Simulation summary

When the gas-phase ion-pair formation e⁻ + TeMe(SiH3) → TeMe⁻ + SiH3⁺ + e⁻ is calculated with r2SCAN-D4//ωB97X-D3(BJ) (remark: not checked against measurements), the thermochemical reaction threshold ΔE(0 K) is 9.20 eV.
When CrB-type niobium monoboride [Cmcm] (r2SCAN-optimized geometry with lattice parameters c < a < b) is calculated with LAK + Boltzmann transport with a constant relaxation time (remark: the same calculation in r2SCAN missed its lab check on Hall coefficients for a constant mean free path), the initial slope dρ_H/dB of the ordinary Hall resistivity for B ∥ a at 295 K (negative if electron-like) is -4.87 ×10⁻¹⁰ m³/C, the low-field Hall coefficient R0 for H ∥ b at T = 295 K is -4.32 ×10⁻¹⁰ m³/C, the RH (ordinary, B → 0, B ∥ c, T = 295 K, negative if electron-like) is -8.95 ×10⁻¹⁰ m³/C and the 295 K ordinary Hall coeff. (low field, avg. over directions, − for electrons, + for holes) is -6.05 ×10⁻¹⁰ m³/C.